Computed values

According to scalar-relativistic MP2, an isolated pair of neutral Na and Sc atoms (lowest electronic state found, relative to the separate atoms) (remark: not checked against measurements) has an interaction energy (0.4 Å apart) of 1057.5 eV, an interaction energy (0.45 Å apart) of 765.4 eV, an interaction energy (0.5 Å apart) of 557.4 eV, an interaction energy (0.6 Å apart) of 313.7 eV, an interaction energy (0.7 Å apart) of 191.5 eV and an interaction energy (0.8 Å apart) of 126.1 eV.
At the scalar-relativistic CCSD(T) level, a neutral Li atom interacting with a neutral C atom in vacuum (lowest-lying state found, measured from the free-atom dissociation limit) (remark: not checked against measurements) shows an interaction energy (1.2 Å apart) of 2.579 eV, an interaction energy (1.3 Å apart) of 0.585 eV, an interaction energy (1.4 Å apart) of -0.748 eV and an interaction energy (1.5 Å apart) of -1.608 eV.
At the scalar-relativistic LDA level, a neutral V atom interacting with a neutral Fe atom in vacuum (lowest-lying state found, measured from the free-atom dissociation limit) (remark: not checked against measurements) shows an interaction energy (0.2 Å apart) of 11029.6 eV, an interaction energy (0.25 Å apart) of 6718.8 eV, an interaction energy (0.3 Å apart) of 4292.9 eV, an interaction energy (0.35 Å apart) of 2883.8 eV, an interaction energy (0.4 Å apart) of 2031.2 eV and an interaction energy (0.45 Å apart) of 1478.9 eV.
At the scalar-relativistic r²SCAN level, a neutral Cu atom interacting with a neutral Ir atom in vacuum (lowest-lying state found, measured from the free-atom dissociation limit) (remark: not checked against measurements) shows an interaction energy (0.8 Å apart) of 434.3 eV and an interaction energy (0.9 Å apart) of 256.8 eV.
According to scalar-relativistic CCSD(T), a neutral H atom interacting with a neutral N atom in vacuum (lowest-lying state found, measured from the free-atom dissociation limit) (remark: not checked against measurements) has an interaction energy (0.6 Å apart) of 7.672 eV, an interaction energy (0.7 Å apart) of 1.465 eV, an interaction energy (0.8 Å apart) of -1.600 eV and an interaction energy (0.9 Å apart) of -2.978 eV.
At the scalar-relativistic MP2 level, a neutral O atom interacting with a neutral Cu atom in vacuum (lowest-lying state found, measured from the free-atom dissociation limit) (remark: not checked against measurements; less sure, as one determinant describes the pair poorly) shows an interaction energy (1.5 Å apart) of -1.330 eV.
According to scalar-relativistic CCSD(T), a neutral Cl atom interacting with a neutral Fe atom in vacuum (lowest-lying state found, measured from the free-atom dissociation limit) (remark: not checked against measurements) has an interaction energy (0.2 Å apart) of 8445.4 eV, an interaction energy (0.25 Å apart) of 5312.6 eV, an interaction energy (0.3 Å apart) of 3475.1 eV, an interaction energy (0.35 Å apart) of 2351.8 eV, an interaction energy (0.4 Å apart) of 1633.5 eV and an interaction energy (0.45 Å apart) of 1168.9 eV.
According to scalar-relativistic ωB97M-V, a neutral Pt atom interacting with a neutral Bi atom in vacuum (lowest-lying state found, measured from the free-atom dissociation limit) (remark: not checked against measurements; lacks spin-orbit coupling, which matters here) has an interaction energy (1.2 Å apart) of 165.6 eV, an interaction energy (1.3 Å apart) of 107.7 eV, an interaction energy (1.4 Å apart) of 69.20 eV, an interaction energy (1.5 Å apart) of 43.89 eV, an interaction energy (1.6 Å apart) of 26.88 eV and an interaction energy (1.8 Å apart) of 8.513 eV.
According to scalar-relativistic r²SCAN, a neutral N atom interacting with a neutral Tl atom in vacuum (lowest-lying state found, measured from the free-atom dissociation limit) (remark: not checked against measurements; lacks spin-orbit coupling, which matters here) has an interaction energy (0.8 Å apart) of 172.1 eV, an interaction energy (0.9 Å apart) of 105.0 eV, an interaction energy (1 Å apart) of 64.64 eV, an interaction energy (1.1 Å apart) of 39.60 eV, an interaction energy (1.2 Å apart) of 23.86 eV and an interaction energy (1.3 Å apart) of 13.99 eV.
At the scalar-relativistic CCSD(T) level, a neutral Li atom interacting with a neutral Al atom in vacuum (lowest-lying state found, measured from the free-atom dissociation limit) (remark: not checked against measurements) shows an interaction energy (2 Å apart) of 0.174 eV and an interaction energy (2.2 Å apart) of -0.416 eV.
At the scalar-relativistic ωB97M-V level, a neutral N atom interacting with a neutral W atom in vacuum (lowest-lying state found, measured from the free-atom dissociation limit) (remark: not checked against measurements) shows an interaction energy (0.2 Å apart) of 8166.0 eV, an interaction energy (0.25 Å apart) of 4985.8 eV, an interaction energy (0.3 Å apart) of 3245.1 eV, an interaction energy (0.35 Å apart) of 2177.5 eV, an interaction energy (0.4 Å apart) of 1499.5 eV and an interaction energy (0.45 Å apart) of 1062.4 eV.
According to scalar-relativistic CCSD(T), a neutral Na atom interacting with a neutral Zn atom in vacuum (lowest-lying state found, measured from the free-atom dissociation limit) (remark: not checked against measurements) has an interaction energy (1.6 Å apart) of 5.945 eV, an interaction energy (1.8 Å apart) of 3.327 eV, an interaction energy (2 Å apart) of 1.848 eV, an interaction energy (2.2 Å apart) of 0.989 eV, an interaction energy (2.4 Å apart) of 0.496 eV and an interaction energy (2.6 Å apart) of 0.222 eV.
According to scalar-relativistic Hartree-Fock, a neutral Rb atom interacting with a neutral Au atom in vacuum (lowest-lying state found, measured from the free-atom dissociation limit) (remark: not checked against measurements) has an interaction energy (0.35 Å apart) of 9951.9 eV, an interaction energy (0.4 Å apart) of 6868.5 eV, an interaction energy (0.45 Å apart) of 4837.8 eV, an interaction energy (0.5 Å apart) of 3434.5 eV, an interaction energy (0.6 Å apart) of 1843.1 eV and an interaction energy (0.7 Å apart) of 1074.0 eV.
According to scalar-relativistic MP2, a neutral Ru atom interacting with a neutral Sb atom in vacuum (lowest-lying state found, measured from the free-atom dissociation limit) (remark: not checked against measurements) has an interaction energy (1 Å apart) of 252.7 eV, an interaction energy (1.1 Å apart) of 164.9 eV, an interaction energy (1.2 Å apart) of 107.5 eV, an interaction energy (1.3 Å apart) of 69.07 eV, an interaction energy (1.4 Å apart) of 43.11 eV and an interaction energy (1.5 Å apart) of 26.94 eV.
At the scalar-relativistic MP2 level, a neutral Mo atom interacting with a neutral Tl atom in vacuum (lowest-lying state found, measured from the free-atom dissociation limit) (remark: not checked against measurements; lacks spin-orbit coupling, which matters here) shows an interaction energy (1.1 Å apart) of 183.0 eV, an interaction energy (1.2 Å apart) of 121.0 eV, an interaction energy (1.3 Å apart) of 81.38 eV, an interaction energy (1.4 Å apart) of 55.33 eV, an interaction energy (1.5 Å apart) of 37.72 eV and an interaction energy (1.6 Å apart) of 25.17 eV.
According to scalar-relativistic MP2, a neutral N atom interacting with a neutral Sc atom in vacuum (lowest-lying state found, measured from the free-atom dissociation limit) (remark: not checked against measurements; the basis may hold a barely bound electron too tightly) has an interaction energy (0.5 Å apart) of 386.9 eV.
According to scalar-relativistic PBE0, an isolated pair of neutral Ru and Cd atoms (lowest electronic state found, relative to the separate atoms) (remark: not checked against measurements) has an interaction energy (1.4 Å apart) of 41.73 eV, an interaction energy (1.5 Å apart) of 27.81 eV, an interaction energy (1.6 Å apart) of 18.70 eV, an interaction energy (1.8 Å apart) of 7.673 eV, an interaction energy (2 Å apart) of 2.835 eV and an interaction energy (2.2 Å apart) of 0.851 eV.
At the scalar-relativistic ωB97M-V level, a neutral Zr atom interacting with a neutral Hg atom in vacuum (lowest-lying state found, measured from the free-atom dissociation limit) (remark: not checked against measurements) shows an interaction energy (0.8 Å apart) of 707.0 eV, an interaction energy (0.9 Å apart) of 430.5 eV, an interaction energy (1 Å apart) of 268.7 eV, an interaction energy (1.1 Å apart) of 171.8 eV, an interaction energy (1.2 Å apart) of 112.1 eV and an interaction energy (1.3 Å apart) of 74.44 eV.
According to scalar-relativistic CCSD(T), a neutral H atom interacting with a neutral Sr atom in vacuum (lowest-lying state found, measured from the free-atom dissociation limit) (remark: not checked against measurements) has an interaction energy (0.05 Å apart) of 7320.8 eV, an interaction energy (0.07 Å apart) of 4588.7 eV, an interaction energy (0.1 Å apart) of 2695.7 eV, an interaction energy (0.125 Å apart) of 1879.4 eV, an interaction energy (0.15 Å apart) of 1367.5 eV and an interaction energy (0.2 Å apart) of 790.2 eV.
According to scalar-relativistic MP2, a neutral Mn atom interacting with a neutral Lu atom in vacuum (lowest-lying state found, measured from the free-atom dissociation limit) (remark: not checked against measurements) has an interaction energy (0.3 Å apart) of 9795.9 eV, an interaction energy (0.35 Å apart) of 6506.5 eV, an interaction energy (0.4 Å apart) of 4401.1 eV, an interaction energy (0.8 Å apart) of 353.1 eV, an interaction energy (0.9 Å apart) of 198.9 eV and an interaction energy (1 Å apart) of 114.3 eV.
According to scalar-relativistic LDA, a neutral Cr atom interacting with a neutral In atom in vacuum (lowest-lying state found, measured from the free-atom dissociation limit) (remark: not checked against measurements) has an interaction energy (0.6 Å apart) of 1038.3 eV, an interaction energy (0.7 Å apart) of 585.6 eV, an interaction energy (0.8 Å apart) of 352.3 eV, an interaction energy (0.9 Å apart) of 223.6 eV, an interaction energy (1 Å apart) of 147.0 eV and an interaction energy (1.1 Å apart) of 97.90 eV.
According to scalar-relativistic CCSD(T), a neutral Na atom interacting with a neutral Se atom in vacuum (lowest-lying state found, measured from the free-atom dissociation limit) (remark: not checked against measurements) has an interaction energy (0.5 Å apart) of 763.5 eV, an interaction energy (0.6 Å apart) of 449.0 eV, an interaction energy (0.7 Å apart) of 264.9 eV, an interaction energy (0.8 Å apart) of 156.6 eV, an interaction energy (0.9 Å apart) of 95.35 eV and an interaction energy (1 Å apart) of 60.29 eV.
According to scalar-relativistic MP2, a neutral Pd atom interacting with a neutral Os atom in vacuum (lowest-lying state found, measured from the free-atom dissociation limit) (remark: not checked against measurements) has an interaction energy (0.4 Å apart) of 7853.5 eV and an interaction energy (1 Å apart) of 248.4 eV.
At the scalar-relativistic CCSD(T) level, a neutral Ir atom interacting with a neutral Bi atom in vacuum (lowest-lying state found, measured from the free-atom dissociation limit) (remark: not checked against measurements; lacks spin-orbit coupling, which matters here) shows an interaction energy (1.2 Å apart) of 162.4 eV, an interaction energy (1.3 Å apart) of 105.7 eV, an interaction energy (1.4 Å apart) of 68.48 eV, an interaction energy (1.5 Å apart) of 43.01 eV, an interaction energy (1.6 Å apart) of 26.07 eV and an interaction energy (1.8 Å apart) of 7.752 eV.
At the scalar-relativistic LDA level, the Sr–Sr pair (neutral atoms, isolated) (lowest-lying state found, measured from the free-atom dissociation limit) (remark: not checked against measurements) shows an interaction energy (1.3 Å apart) of 67.72 eV, an interaction energy (1.4 Å apart) of 47.94 eV, an interaction energy (1.5 Å apart) of 34.35 eV, an interaction energy (1.6 Å apart) of 24.74 eV, an interaction energy (1.8 Å apart) of 13.01 eV and an interaction energy (2 Å apart) of 7.202 eV.
According to scalar-relativistic r²SCAN, an isolated pair of neutral Ge and Ag atoms (lowest electronic state found, relative to the separate atoms) (remark: not checked against measurements) has an interaction energy (2.2 Å apart) of -1.653 eV.
According to scalar-relativistic CCSD(T), a neutral P atom interacting with a neutral Cl atom in vacuum (lowest-lying state found, measured from the free-atom dissociation limit) (remark: not checked against measurements) has an interaction energy (1 Å apart) of 73.07 eV, an interaction energy (1.1 Å apart) of 45.96 eV, an interaction energy (1.2 Å apart) of 27.60 eV, an interaction energy (1.3 Å apart) of 15.61 eV, an interaction energy (1.4 Å apart) of 7.962 eV and an interaction energy (1.5 Å apart) of 3.162 eV.
At the scalar-relativistic ωB97M-V level, a neutral Rb atom interacting with a neutral Y atom in vacuum (lowest-lying state found, measured from the free-atom dissociation limit) (remark: not checked against measurements) shows an interaction energy (0.7 Å apart) of 720.2 eV, an interaction energy (0.8 Å apart) of 457.8 eV, an interaction energy (0.9 Å apart) of 303.0 eV, an interaction energy (1 Å apart) of 204.6 eV, an interaction energy (1.1 Å apart) of 140.8 eV and an interaction energy (1.2 Å apart) of 97.85 eV.
According to scalar-relativistic MP2, a neutral H atom interacting with a neutral Cr atom in vacuum (lowest-lying state found, measured from the free-atom dissociation limit) (remark: not checked against measurements) has an interaction energy (0.05 Å apart) of 4865.0 eV, an interaction energy (0.07 Å apart) of 3093.1 eV, an interaction energy (0.15 Å apart) of 971.9 eV, an interaction energy (0.2 Å apart) of 594.1 eV, an interaction energy (0.25 Å apart) of 387.4 eV and an interaction energy (0.3 Å apart) of 260.7 eV.
According to scalar-relativistic LDA, a neutral Ne atom interacting with a neutral Tc atom in vacuum (lowest-lying state found, measured from the free-atom dissociation limit) (remark: not checked against measurements) has an interaction energy (0.5 Å apart) of 861.4 eV, an interaction energy (0.6 Å apart) of 468.8 eV, an interaction energy (0.7 Å apart) of 265.4 eV, an interaction energy (0.8 Å apart) of 159.6 eV, an interaction energy (0.9 Å apart) of 101.1 eV and an interaction energy (1 Å apart) of 65.75 eV.
According to scalar-relativistic MP2, a neutral Mo atom interacting with a neutral Rh atom in vacuum (lowest-lying state found, measured from the free-atom dissociation limit) (remark: not checked against measurements; far from CCSD(T), as second order isn't enough) has an interaction energy (1.4 Å apart) of 18.91 eV, an interaction energy (1.5 Å apart) of 8.343 eV and an interaction energy (1.6 Å apart) of 2.014 eV.
According to scalar-relativistic MP2, a neutral Li atom interacting with a neutral Au atom in vacuum (lowest-lying state found, measured from the free-atom dissociation limit) (remark: not checked against measurements) has an interaction energy (0.4 Å apart) of 743.6 eV, an interaction energy (0.45 Å apart) of 532.9 eV, an interaction energy (0.5 Å apart) of 389.8 eV, an interaction energy (0.6 Å apart) of 220.5 eV, an interaction energy (0.7 Å apart) of 131.8 eV and an interaction energy (0.8 Å apart) of 81.13 eV.